DFT results

Within LDA, the Zr5FePt2(100) surface (space group No. 55) (3.6 Å thick layer) is found to have a density of states N(E) averaged over approximately EF ± 0.2 eV of 0.969 states/eV per atom.
Within TASK, the Sc4Cu2ZnAl(11-20) surface (space group No. 166) (11.6 Å thick layer) is found to have a density of states N(E) averaged over approximately EF ± 0.2 eV of 0.642 states/eV per atom.
Within HSE06, the Ti3Ru3Ni2Al2(010) surface (space group No. 38) (4.1 Å thick layer) is found to have a density of states N(E) averaged over approximately EF ± 0.2 eV of 0.491 states/eV per atom.
Within r2SCAN, Mg4Pd2Ag3 (space group No. 164) is found to have a density of states N(E) averaged over approximately EF ± 0.2 eV of 0.333 states/eV per atom.
Within r2SCAN+rVV10, MnFe2Ni (space group P3m1) is found to have a density of states N(E) averaged over approximately EF ± 0.2 eV of 1.004 states/eV per atom, an average Fermi velocity of 2.660 10⁵ m/s, a spin polarisation of the electronic states near the Fermi level of -70.31 % and a max. atomic spin moment ms of 3.592 μB.
Within HSE06, the Sc5ZrRh4(110) surface (space group No. 123) (9.0 Å thick layer) (remark: doubtful) is found to have a density of states N(E) averaged over approximately EF ± 0.2 eV of 0.562 states/eV per atom.
Within HSE06, RhAl2 (space group No. 189) is found to have a density of states N(E) averaged over approximately EF ± 0.2 eV of 0.213 states/eV per atom.
Within rev-vdW-DF2, the (100) surface of CsCuF3 (space group I4/mcm) (6.5 Å film) (remark: doubtful) is found to have a density of states N(E) averaged over approximately EF ± 0.2 eV of 0.218 states/eV per atom.
The (11-20) surface of ScAuIn (space group P-6m2) (4.7 Å film) was studied in r2SCAN (remark: doubtful), where its density of states N(E) averaged over approximately EF ± 0.2 eV equals 1.209 states/eV per atom.
Within EV93, the (010) surface of V3Mo (space group Cmcm) (12.6 Å film) is found to have a density of states N(E) averaged over approximately EF ± 0.2 eV of 1.415 states/eV per atom.
the rock salt InAs(110) surface (space group No. 225) (12.0 Å thick layer) was studied in r2SCAN+SOC, where its density of states N(E) averaged over approximately EF ± 0.2 eV equals 0.467 states/eV per atom.
La3NiIn3Ge2 (space group No. 189) was studied in r2SCAN, where its density of states N(E) averaged over approximately EF ± 0.2 eV equals 0.560 states/eV per atom.
Within GAM, the Na3CrO4(100) surface (space group No. 121) (12.5 Å thick layer) is found to have a density of states N(E) averaged over approximately EF ± 0.2 eV of 0.574 states/eV per atom, a spin polarisation of the electronic states near the Fermi level of 99.45 % and a max. atomic spin moment ms of 1.391 μB.
the LaAlSi2(11-20) surface (space group No. 164) (4.2 Å thick layer) was studied in r2SCAN+SOC, where its density of states N(E) averaged over approximately EF ± 0.2 eV equals 0.462 states/eV per atom.
the ZrNi2Al5(100) surface (space group No. 139) (8.0 Å thick layer) was studied in HSE06, where its density of states N(E) averaged over approximately EF ± 0.2 eV equals 0.335 states/eV per atom.
the Sc4PdGa3(110) surface (space group No. 123) (4.7 Å thick layer) was studied in HSE12, where its density of states N(E) averaged over approximately EF ± 0.2 eV equals 0.798 states/eV per atom.
Within r2SCAN, a (100)-cut slab of WIr3 (~9 Å thick ({0001} of the parent hexagonal lattice), outermost Ir replaced by Rh) is found to have a density of states N(E) averaged over approximately EF ± 0.2 eV of 0.934 states/eV per atom.
Ti2RhC (space group No. 166) was studied in HSE06, where its density of states N(E) averaged over approximately EF ± 0.2 eV equals 0.469 states/eV per atom and its average Fermi velocity equals 4.399 10⁵ m/s.
Y3PdZn2 (space group No. 123) was studied in LDA, where its density of states N(E) averaged over approximately EF ± 0.2 eV equals 0.709 states/eV per atom.
Within EV93, the (111) surface of Pu3Ga (space group Pm-3m) (7.7 Å film) (remark: not the ground state) is found to have a density of states N(E) averaged over approximately EF ± 0.2 eV of 3.030 states/eV per atom, a spin polarisation of the electronic states near the Fermi level of 83.12 % and a max. atomic spin moment ms of 5.729 μB.
Within HSE06, the (100) surface of In2AlSb3 (space group Pmmn) (12.5 Å film) is found to have a density of states N(E) averaged over approximately EF ± 0.2 eV of 0.328 states/eV per atom.
A (11-20)-cut slab of MoRuGe (~8 Å thick, indexed on the ordered crystal's axes, outermost Ru replaced by Pd) was studied in HSEsol, where its density of states N(E) averaged over approximately EF ± 0.2 eV equals 0.548 states/eV per atom.
HfMoSi4 (space group No. 123) was studied in LDA, where its density of states N(E) averaged over approximately EF ± 0.2 eV equals 0.282 states/eV per atom.
the Lu2Pt(001) surface (space group No. 62) (12.7 Å thick layer) was studied in HSE06, where its density of states N(E) averaged over approximately EF ± 0.2 eV equals 0.741 states/eV per atom.
the CoNiSi2(100) surface (space group No. 4) (8.8 Å thick layer) was studied in r2SCAN, where its density of states N(E) averaged over approximately EF ± 0.2 eV equals 0.625 states/eV per atom.
the Np2Se5(001) surface (space group No. 137) (10.3 Å thick layer) was studied in PBEsol, where its density of states N(E) averaged over approximately EF ± 0.2 eV equals 2.335 states/eV per atom and its spin polarisation of the electronic states near the Fermi level equals 94.78 %.
Within vdW-DF-cx, HfIrCoAl (space group No. 216) is found to have a density of states N(E) averaged over approximately EF ± 0.2 eV of 0.440 states/eV per atom, an average Fermi velocity of 3.576 10⁵ m/s, a spin polarisation of the electronic states near the Fermi level of 28.78 % and a max. atomic spin moment ms of 0.871 μB.
Within LDA, the (010) surface of TaNbCo2 (space group P21/m) (7.8 Å film) is found to have a density of states N(E) averaged over approximately EF ± 0.2 eV of 1.008 states/eV per atom.
the Ca3Ag2(101) surface (space group No. 127) (11.4 Å thick layer) was studied in HSE06, where its density of states N(E) averaged over approximately EF ± 0.2 eV equals 0.569 states/eV per atom.
Mg5In2Sn2 (space group No. 12) was studied in r2SCAN+SOC, where its density of states N(E) averaged over approximately EF ± 0.2 eV equals 0.365 states/eV per atom.
La2Ni2Ga (space group No. 65) was studied in rMS-RPBEl, where its density of states N(E) averaged over approximately EF ± 0.2 eV equals 0.699 states/eV per atom.
Within r2SCAN, Ag4Cu (space group No. 129) is found to have a density of states N(E) averaged over approximately EF ± 0.2 eV of 0.272 states/eV per atom.